{"compound": "bare GaAs(001)c(4×4)α slab", "system": "reaction CBr4(g) → CBr3* + Br* (dissociative adsorption; CBr3 goes to the As atom and Br to the Ga atom) at the two atoms of one dimer (bare Ga and bare As), dimer located midway along its block, lateral cell area 1.28 nm²", "method": "r²SCAN+rVV10", "TS distance between the C and As atoms that become bonded [Å]": 4.17, "TS distance between the Br and Ga atoms that become bonded [Å]": 2.48, "transition-state interatomic distance of the C–Br bond broken in the reaction [Å]": 2.38, "lower bound on the imaginary frequency of the transition state [cm^-1]": 134}